| Compound | Symmetry | System | Method | Remark | Substitution energy E<sub>sub</sub> [eV] |
|---|---|---|---|---|---|
| orthorhombic TlO<sub>4</sub>Br | Pnma, #62 | Cd at the Tl position (Cd<sub>Tl</sub>), 1-in-4 replacement | DFT (PBEsol) | doubtful | 0.75 |
| tetragonal strontium orthostannate | P4<sub>2</sub>/ncm, #138 | Pt at the Sn position (Pt<sub>Sn</sub>), 1-in-4 replacement | DFT (r2SCAN) | - | 3.76 |